{"formula": "triclinic Al4 C3 La1 N1", "sg": "P-1", "xc": "DFT-r2SCAN", "net spin moment [μB per atom]": 0.0}
{"formula": "triclinic As1 Mg1 Nb7 O32 V7", "sg": "P1", "xc": "r2SCAN+U", "net spin moment [μB per atom]": 0.0}
{"formula": "monoclinic Cu1 Li1 N4 P2", "sg": "Pc", "xc": "DFT-r2SCAN", "net spin moment [μB per atom]": 0.0}
{"formula": "monoclinic H2 Na1 O4 Sb1", "sg": "C2/c", "xc": "r2SCAN+rVV10", "net spin moment [μB per atom]": 0.0}
{"formula": "hexagonal Al5 N4 Zr8", "sg": "P6_3/m", "xc": "DFT-r2SCAN", "net spin moment [μB per atom]": 0.0}
{"formula": "AgPd3Hf4Ti8S24", "sg": "P-31m", "xc": "DFT-r2SCAN", "net spin moment [μB per atom]": 0.0}
{"formula": "NaLi11Cu6Sn5Ge", "sg": "P3m1", "xc": "DFT-r2SCAN", "net spin moment [μB per atom]": 0.0}
{"formula": "trigonal As2 Te1", "sg": "P-3m1", "xc": "r2SCAN+rVV10", "net spin moment [μB per atom]": 0.0}